{"formula": "LiO(0001) (P6_3/mmc)/V2Se9(110) (C2/c) stack", "xc": "r²SCAN+rVV10", "work of separation (WoS) [J/m^2]": 0.418, "shortest nearest-neighbour distance across the interface [Å]": 2.60, "interface dipole [eV]": -2.23}
{"formula": "BaSrTi2O6(100) (I4mm) [perovskite (110)] with a CaF2(110) (Fm-3m) overlayer", "xc": "r²SCAN+rVV10 with HSE06 band edges", "VBO (CaF2 − BaSrTi2O6) [eV]": -3.61, "CBO (CaF2 − BaSrTi2O6) [eV]": 2.57}